{"compound": "reaction 7 AlH3(N(CH3)3)(g) + ZrCl4(g) → ZrAl3(s) + 4 AlH2Cl(g) + 7 N(CH3)3(g) + 13/2 H2(g)", "method": "RPBE//rev-vdW-DF2", "remark": "this method missed its lab check, putting depositions too far uphill", "ΔE_elec of reaction [eV]": 1.32, "reaction free energy at 200 °C with each gas at 1 bar [eV]": -5.16, "reaction free energy at 300 °C with each gas at 1 bar [eV]": -6.39, "reaction free energy at 400 °C with each gas at 1 bar [eV]": -7.62}
{"compound": "reaction 1/2 [Cu(Me-amd)]2(g) + 1/8 O2(g) → Cu(s) + 3/4 HMe-amd(g) + 1/4 CH3NC(CH3)NCO(g)", "system": "HMe-amd: N,N'-dimethylacetamidine, Me-amd: N,N'-dimethylacetamidinate", "method": "rev-vdW-DF2", "remark": "this method missed its lab check, putting depositions too far uphill", "ΔE_elec of reaction [eV]": -0.80, "reaction free energy at 200 °C with each gas at 1 bar [eV]": -1.18, "reaction free energy at 300 °C with each gas at 1 bar [eV]": -1.26, "reaction free energy at 400 °C with each gas at 1 bar [eV]": -1.34}